Computed values

- TiSiO4 [P2, #3]: PBEsol volume per atom 16.4 Å³/atom
- Ga5PAs4 [I-4, #82], +1.5% biaxial strain in the (001) plane: GFN1-xTB (tight binding) elastic strain energy 2.775 meV atom⁻¹, ⟨σ∥⟩ (tension positive) 1.238 GPa